First-principles data

Within HSE, interstitial H near the interface of Si3N4 on Si(001) (1.3 Å into the amorphous Si3N4 from interface 2, bonded to 1 N at charge +1, bonded to 1 Si at charge -1) (remark: one site in one model; one charge is only metastable; a lower state of another sort isn't counted; the defect moves or rebonds away from this site; this method missed its lab check; includes rebonding) is found to have an unrelaxed charge transition level (0 → +1, initial-state geometry) with respect to the valence band top of Si of 0.06 eV, a Franck-Condon shift in the final state of the 0 → +1 charge transition of 2.72 eV and a mass-weighted distortion ΔQ (+1/0) of 9.2 amu^½ Å.

Within DFT-LDA, Al-substituted rutile TiO2 (8-f.u. supercell, 2 Al_Ti, 1 oxygen vacancy) (lowest arrangement found, (101) film at 0% biaxial strain, space group Cm, the ideal rutile cell's axes, single domain at 0 K and fixed strain) (remark: the same calculation in r2SCAN+rVV10 missed its lab check; undoped rutile TiO2 comes out much too soft) is found to have a mean static relative permittivity of 43.2, an out-of-plane static dielectric constant of 58.6, a static dielectric constant ε_0 in the a direction of 31.3, a static dielectric constant along b of 31.3 and a static relative permittivity along the c axis of 67.0.

A fluorine–carbon defect pair (FO–CO) in bixbyite indium sesquioxide (space group Ia-3) (in its lowest form at each charge) was studied in DD-r2SCAN (remark: not checked against measurements), where its lowest of the three principal elastic dipole components, charge +1, Fermi level pinned to the VBM (positive = lattice dilation) equals -0.5 eV, its intermediate principal component of the defect elastic dipole in charge state +1, Fermi energy at the valence-band maximum, positive for a defect that expands the host equals 6.0 eV and its maximum principal elastic dipole, charge +1, E_F − E_VBM = 0 (positive for expansion) equals 18.0 eV.

Within vdW-DF2, OH on the bare NiAl(110) surface (coverage 1.08 per nm², intact) is found to have a min. d(O–Al), adsorbate O to surface Al of 1.95 Å.

Within RPBE//rev-vdW-DF2, the reaction Al(Me-amd)(CH3)2* → Al(Me-amd)(CH3)* + CH3* on Co(0001) (Me-amd: N,N'-dimethylacetamidinate) (remark: an earlier saddle may be higher; only an estimate, as no saddle converged; the reactant is unbound in this method, so this means little) is found to have an energy barrier for the surface reaction from the adsorbed initial state of 0.95 eV.

Within LAK on r2SCAN geometries, a Zn atom (bonded to 4 O; 3.43 Å from the defect) at interstitial H (charge -1; as H on metal; nearest metals Ga at 1.5 Å, Zn at 2.7 Å, Ga at 2.8 Å, Ga at 3.0 Å and In at 3.0 Å) in a-InGaZnO4 (low density, 5.24 g/cc) (remark: such values missed their lab check; a learned potential made the glass; usually not the lowest form at this charge) is found to have a ⁶⁷Zn NQCC (C_Q) of -25.0 MHz.

a single Cu adatom at a close-packed step of Ta(110) was studied in r2SCAN+rVV10 (remark: the program warned about an electronic state; the slab's magnetism may be an artefact), where its energy change on moving from the terrace to the foot of the step equals -0.416 eV.

Germanium incorporated on the gallium sublattice (GeGa) in GaN (gallium(III) nitride) (in its lowest form at each charge) was studied in r²SCAN (remark: not checked against measurements), where its lowest of the three principal elastic dipole components, charge +1, Fermi level pinned to the VBM (positive = lattice dilation) equals -2.6 eV, its intermediate principal component of the defect elastic dipole in charge state +1, Fermi energy at the valence-band maximum, positive for a defect that expands the host equals 0.4 eV and its maximum principal elastic dipole, charge +1, E_F − E_VBM = 0 (positive for expansion) equals 0.4 eV.